First-principles data

RhIr2S5 (P-1) by r2SCAN+rVV10 (remark: the magnetic order is undecided) → site magnetic moment (max.) 0.14 μB, magnetic polarization J 0.00 T, absolute value of the spin polarization at E_F 0.00 %, min(E_non-FM) − E_FM 2.1 meV per magnetic atom
Ti4MnC5 (I4/m) by r²SCAN → site magnetic moment (max.) 2.54 μB, magnetic polarization J 0.00 T, absolute value of the spin polarization at E_F 0.00 %, min(E_non-FM) − E_FM -26 meV per magnetic atom
ScFeC (P42/mmc) by r²SCAN → site magnetic moment (max.) 2.01 μB, magnetic polarization J 0.00 T, absolute value of the spin polarization at E_F 0.00 %, min(E_non-FM) − E_FM -103 meV per magnetic atom
Gd3Nb4O3 (C2/m) by r²SCAN → site magnetic moment (max.) 6.95 μB, magnetic polarization J 0.00 T, absolute value of the spin polarization at E_F 0.00 %, min(E_non-FM) − E_FM -21 meV per magnetic atom